Simulation summary

## amorphous-phase InGaZnO4, Zn atom (neighbours O at 1.92, 2.00 and 2.01 Å; nearest metal Ga at 2.89 Å; 1.97 Å from the defect) at an O vacancy holding one H (charge 0; as H on metal; the missing O was bonded to 1 Ga and 2 Zn; nearest metals Zn at 1.8 Å, Ga at 1.9 Å, Zn at 2.0 Å, Zn at 2.7 Å and Zn at 3.3 Å)
LAK on r2SCAN geometries results
remark: a learned potential made the glass; it may ionize in a larger cell; this form is never the stable one in HSE06
s contribution to the local spin moment in the PAW sphere: 0.013 electrons
p-orbital spin population in the atom's PAW sphere: 0.025 electrons
d spin density integrated over the atom's PAW sphere: 0.014 electrons

## amorphous oxide with a metal composition of In:Ga:Zn = 1:1:2, O atom (neighbours Ga at 1.86 Å (which has 3 O), Zn at 2.01 Å (4 O), Zn at 2.04 Å (4 O), Zn at 2.06 Å (4 O); H at 2.14 Å; 2.14 Å from the defect) at an O vacancy with one H 3.4 Å away (charge 0; as H on metal; the missing O was bonded to 2 Ga and 1 Zn; the metals nearest to the vacant site are Ga at 1.3 Å, Ga at 2.0 Å, Zn at 2.6 Å, Zn at 3.1 Å and Zn at 3.4 Å)
LAK on r2SCAN geometries results
remark: a learned potential made the glass; this form is never the stable one in HSE06
s contribution to the local spin moment in the PAW sphere: 0.005 electrons
p-orbital spin population in the atom's PAW sphere: 0.068 electrons